PET-MAD-S 1.6 (machine-learned potential) gives Tl4In3GaC6 (Pm) a polycrystalline shear modulus in the Voigt-Reuss-Hill approximation of 34.58 GPa, a modulus of elasticity (Hill average) of 90.93 GPa, a highest zone-center phonon frequency of the computed cell of 608.2 cm-1, a polycrystalline Poisson's ratio ν (Hill average) of 0.315, a longitudinal wave speed cL in a polycrystal of 3.835 km/s and a polycrystalline shear wave velocity of 1.994 km/s. mBEEF gives substitutional Nb on the Mg site in spinel Mg2VO4 (1 in 8) an average DOS within approximately ±0.4 eV of the Fermi level of 0.298 states/eV per atom, a spin polarisation near the Fermi level of 99.95 %, a net μ_spin per cell of 7 μ_B and a maximum spin magnetic moment on a single atom of 1.716 μ_B. PBEsol gives Li4Cd2Si2SeS5Te2 (P1) an E_form of -0.82 eV/atom. SG4 predicts that substitutional vanadium on the Ag site in L1₂-ordered Pt3Ag (1 in 8) (remark: doubtful) has a ΔE_sub of -2.41 eV.